DFT results

HISS gives O vacancy with added N near the amorphous Al$_{2}$O$_{3}$/amorphous InGaZnO$_{4}$ interface (depth in a-InGaZnO$_{4}$ = 0.2 Å, relative to interface 1) (remark: one site in one model; a lower structure may be missing; the defect moves or rebonds away from this site; includes a wider rearrangement of the stack; its depth differs with its charge; not checked against measurements) a defect passivation energy, N$_{2}$ molecule reference, mid-gap Fermi level of amorphous InGaZnO$_{4}$ (negative = energy released) of -0.77 eV and a ΔE of the reaction defect + NH$_{3}$ → passivated defect + 3/2 H$_{2}$ at E$_{F}$ = midgap of amorphous InGaZnO$_{4}$ (ΔE < 0 exothermic) of 0.45 eV.